Calculations on orthorhombic FeRu3Ga12 intermetallic (space group Amm2) with r²SCAN yield a harmonic mean of the directional hole effective masses of 0.403 m0, an ω_max(Γ) of the simulation cell of 327.9 cm⁻¹ and an energy of mixing ΔE_mix (reference states: FeGa3 and RuGa3, both in space group P42/mnm) of 4.603 meV/atom.
With MS1, we obtain for tetragonal CsNa2BN2 (space group I4/mmm) a harmonic mean of the directional hole effective masses of 2.869 m0.